First-principles data

1. wurtzite GaN [P6_3mc], gallium vacancy complexed with sulfur at the nitrogen position, charge -1, spin 1/2, about C1 symmetry, nucleus: Ga with 4 N at 1.93 to 1.95 Å, 1.93 Å from the atom with the most spin: PBEsol on HSE06 geometries quadrupole coupling eQVzz/h of ⁶⁹Ga 10.6 MHz, net spin on the atom (in its Voronoi cell) -0.002 electrons
2. monoclinic Ga2O3, lithium at the gallium position complexed with aluminum at the gallium position, charge +1, spin 3/2, on the Ga site with 4 O at a mean 1.84 Å and the Ga site with 6 O at a mean 2.00 Å, about C1 symmetry, nucleus: Ga with 4 O at 1.82 to 1.89 Å, 3.64 Å from the atom with the most spin: HSE06 (remark: the ground state is unsure; the sign means little, as η is near 1) quadrupole coupling eQVzz/h of ⁶⁹Ga 23.8 MHz, field-gradient asymmetry η 0.99